SiH4 on the bare molybdenum (110) surface, coverage 0.89 per nm², intact by RPBE (remark: partly dissociated, with a bond stretched by over 18%; at best metastable, as a reacted form is lower in r2SCAN+rVV10) → shortest Si(adsorbate)-Mo(surface) bond length 2.53 Å